trigonal PtTiS<sub>2</sub>Se<sub>2</sub> (P-3m1), same cell size and shape as TiSnS<sub>2</sub>Se<sub>2</sub> by rVV10 => elastic stiffness coefficient c<sub>44</sub> 4.78 GPa, Poisson's ratio (Hill) 0.211
LiScSeTe (R3m) by PET-OMat-S+D3(BJ) (machine-learned potential) => elastic stiffness coefficient c<sub>44</sub> 8.46 GPa, Poisson's ratio (Hill) 0.420, polycrystalline P-wave velocity 3.263 km/s, aggregate shear-wave velocity V<sub>S</sub> 1.213 km/s, θ<sub>D</sub> from elastic constants 135.7 K